crystal & case & theory & remark & result \\
\hline
low-cristobalite SiO$_2$(101) with 4.9 single silanol groups per square nanometre & reaction O-Hf(C5H5)(NMe2)(OH)* + H2O → O-Hf(C5H5)(OH)2* + HNMe2 (co-reactant's ligand exchange; following O-H* + HfCp(NMe2)3 → O-Hf(C5H5)(NMe2)2* + HNMe2 and then O-Hf(C5H5)(NMe2)2* + H2O → O-Hf(C5H5)(NMe2)(OH)* + HNMe2; the grafted Hf is bonded to one O of the surface), 1.63 nm² supercell & RPBE//r²SCAN+rVV10 & not checked against measurements & binding energy before reaction (negative if bound) -0.25 eV; overall reaction energy, from separated reactants to separated products -0.94 eV; reaction energy ΔE, separated reactants → adsorbed products (before desorption) -0.72 eV; desorption energy of the gaseous product -0.22 eV \\
H-passivated Si(001)-2×1 & reaction GeH3(g) + H* → GeH4(g) (abstraction by a radical) at a surface Si atom, cell area 2.36 nm² & HSE06-D3(BJ)//r²SCAN+rVV10 & not checked against measurements & initial-state adsorption energy ΔE$_{ads}$ (negative if energetically favourable) -0.35 eV; energy of the separated products relative to the separated reactants -0.28 eV; ΔE (separated reactants → adsorbed products, before desorption) -0.54 eV; desorption energy of the gas-phase product 0.26 eV \\
H-covered Ge(110) & reaction GeH2(g) + H* → GeH3* (insertion in a surface bond) at a surface Ge atom, 1.36 nm² cell & RPBE//r²SCAN+rVV10 & not checked against measurements & binding energy before reaction (negative if bound) -0.48 eV; energy change on going from the separated reactants to the product -1.64 eV \\
(2×1) Si$_{0.5}$Ge$_{0.5}$(100) with one chlorine atom chemisorbed on each atom of the surface dimers & etch step (*Ge)(*Si)(*SiCl)GeCl + HCl(g) → (*Ge)(*Si)GeCl2 + *SiHCl (HCl breaking the Ge-Si dimer bond), at the Ge that starts bonded to Cl at 2.16, Si at 2.41, Si at 2.47 and Ge at 2.44 Å, whose 2.47 Å bond breaks, 1.22 nm² cell & rev-vdW-DF2//r²SCAN+rVV10 & not checked against measurements; one random arrangement of the alloy & binding energy of the reactant to the surface (negative if bound) -0.16 eV; E$_{rxn}$ (product minus isolated reactants) 0.12 eV \\